First-principles data

formula	symmetry	theory	D(E_F) [per eV per atom]
BiPdRh	P4/nmm	r2SCAN	0.27
Cu4Pt3Ti4	Immm	r2SCAN	0.55
AlMg2Ca8	Imm2	r2SCAN	0.86
ordered Ba2Mg0.5Zn0.5	P4/mmm	r2SCAN	0.95
Sn2Pd2Eu3	Pbcm	r2SCAN	0.76
LuPdAl	P-62m	r2SCAN	0.57
IrRuYbSi2	I-4m2	r2SCAN	0.82
AlVNb	Imma	r2SCAN	0.72
CoY2O5	Pnma	r²SCAN+U	0.11
Ga3RhSc2YGe2	Amm2	r2SCAN	0.25
Mn4Sc2Si5	Ibam	r2SCAN	0.34
Al12TiMg16	I-43m	r2SCAN	0.46
GaBaSi	P6_3/mmc	r2SCAN	0.40
InHfIr2	I4/mmm	r2SCAN	0.21
Pd2Pt5Ga	Pbam	r2SCAN	1.01
GaCo3Nb2	P6_3/mmc	r2SCAN	0.70
Ag2CuPd6	Fmmm	r2SCAN	0.76
BaIr2Ge2	I4/mmm	r2SCAN	0.20
Sn3RhBa3	C2/m	r2SCAN	0.42
Ba2IrPdGa6	R-3m	r2SCAN	0.47
Sn2In3Mg	Cmmm	r2SCAN	0.43
Ga4Ti2Y	I4/mmm	r2SCAN	0.51
CaRh2Zn9	I41/amd	r2SCAN	0.41
InLa	P4/mmm	r2SCAN	0.61